We ran r2SCAN meta-GGA on Ti₂SnO₆ in C222 (remark: doubtful: it includes the strain energy of another functional's geometry) and found that its formation enthalpy is -2.6 eV/atom.
We ran revTPSS on a nanosheet of 2H-SnS₂ in P3̄m1 (1L) (remark: doubtful: it includes the strain energy of another functional's geometry) and found that its formation enthalpy is -0.5 eV/atom.
When a sheet of Sb4SeS5 is calculated with r2SCAN meta-GGA (remark: doubtful: it includes the strain energy of another functional's geometry), the formation enthalpy is -0.3 eV/atom.
When In₅As₂Sb₃ in R3m is calculated with PET-OMat-S (machine-learned potential), the formation enthalpy is -0.1 eV/atom.
We ran DFT (PBEsol) on CaCd₂Sb₂ in P3̄m1 and found that its formation enthalpy is -0.5 eV/atom.
We ran PBE+D3(BJ) on TiSnSe₄ in P2/m and found that its formation enthalpy is -0.7 eV/atom.
We ran revPBE+D3(BJ) on Ba3Al3Si2Ge in R32 (remark: doubtful: it includes the strain energy of another functional's geometry) and found that its formation enthalpy is -0.4 eV/atom.
We ran r2SCAN meta-GGA on SnPbGe₆Te₈ in Cm and found that its formation enthalpy is -0.1 eV/atom.
When GaAl in Pm is calculated with DFT (PBEsol), the formation enthalpy is 0.0 eV/atom.
When Mo4SSe4Te3 in Pm is calculated with MACE-MPA-0 (machine-learned potential) (remark: doubtful: it includes the strain energy of another functional's geometry), the formation enthalpy is -0.5 eV/atom.
We ran PET-OMat-S (machine-learned potential) on GeSi7 in C2/m and found that its formation enthalpy is 0.0 eV/atom.
We ran PBE+D3(BJ) on a nanosheet of PtS₂ in P3̄m1 (1L) and found that its formation enthalpy is -0.3 eV/atom.
When NaLiTa₂O₆ in R3 is calculated with revPBE (remark: doubtful: it includes the strain energy of another functional's geometry), the formation enthalpy is -2.7 eV/atom.
We ran MS2 on MoSeTe in P3m1 (remark: doubtful: it includes the strain energy of another functional's geometry) and found that its formation enthalpy is -0.5 eV/atom.
When VIr₃ in I4/mmm is calculated with DFT (PBEsol), the formation enthalpy is -0.4 eV/atom.
When NaBiS₂ in Fdd2 is calculated with DFT (PBE), the formation enthalpy is -0.7 eV/atom.